When SnGe2Se6 [C2/c] is calculated with r2SCAN+rVV10, the calculated smallest direct gap is 1.51 eV and the calculated energy gap including spin-orbit interaction is 1.43 eV. When InAgFr2F6 [Fm-3m] is calculated with HSE06, the calculated smallest direct gap is 4.11 eV, the calculated energy gap including spin-orbit interaction is 4.05 eV and the calculated minimum direct band gap with spin-orbit coupling is 4.05 eV.